DFT results

When a neutral Ti antisite on the Hf site in trigonal HfZrTiN₃ (space group P3m1) (24-atom supercell, referenced to the pure elements) is calculated with DFT (LDA) (remark: doubtful: it includes the strain energy of another functional's geometry), the formation enthalpy is 0.52 eV.
We ran optB88-vdW on a neutral Mg vacancy defect in wurtzite MgO (space group P6₃mc) (O-rich limit, 48-atom supercell) (remark: doubtful: it includes the strain energy of another functional's geometry) and found that its formation enthalpy is 3.21 eV.
When a neutral O vacancy (next to 1 Ge and 2 Sn) in Sn2GeSiO8 (space group P2/m) (48-atom cell, from the pure elements) is calculated with DFT-PBEsol, the formation enthalpy is 3.60 eV.
When a neutral O vacancy defect (next to 1 P) in tetragonal NbPO₅ (space group P4/nmm) (28-atom supercell, referenced to the pure elements) is calculated with DFT (r2SCAN), the formation enthalpy is 4.88 eV.
When a neutral Sn vacancy (next to 4 Sn) in SiSn (space group P3m1) (24-atom cell, Si-rich) is calculated with DFT (r2SCAN) (remark: doubtful: it includes the strain energy of another functional's geometry), the formation enthalpy is 0.80 eV.
When a neutral Fe antisite on the As site in tetragonal ordered LiFeP₀.₅As₀.₅ (space group P4mm) (24-atom supercell, referenced to the pure elements) is calculated with SevenNet-0 (machine-learned potential), the formation enthalpy is 3.06 eV.
We ran DFT-PBE on a neutral N vacancy (site 4 of 8) in Ge3Si3N8 (space group Cc) (28-atom cell, from the pure elements) and found that its formation enthalpy is 4.07 eV.
We ran DFT-PBE on a neutral P vacancy defect (site 1 of 3) in monoclinic ordered AlP₀.₅As₀.₅ (space group Cm) (36-atom supercell, referenced to the pure elements) (remark: doubtful) and found that its formation enthalpy is 4.17 eV.
We ran optB88-vdW on a neutral Ta-on-As antisite in TaSiAs (space group P4/nmm) (24-atom cell, from the pure elements) (remark: doubtful: it includes the strain energy of another functional's geometry) and found that its formation enthalpy is 3.07 eV.
We ran DFT-PBE on a neutral Al vacancy (next to 8 Al, 3 Nb and 1 Ti) in TiNbAl6 (space group C2/m) (24-atom cell, from the pure elements) (remark: doubtful: it includes the strain energy of another functional's geometry) and found that its formation enthalpy is 2.72 eV.
We ran DFT (LDA) on a neutral O vacancy (site 1 of 3) in Cd5ZnO6 (space group P-3m1) (36-atom cell, from the pure elements) (remark: doubtful: it includes the strain energy of another functional's geometry) and found that its formation enthalpy is 3.72 eV.
When a neutral Rh vacancy defect in orthorhombic RuRhCoAl₃ (space group Amm2) (24-atom supercell, referenced to the pure elements) is calculated with DFT-PBE (remark: doubtful: it includes the strain energy of another functional's geometry), the formation enthalpy is 2.20 eV.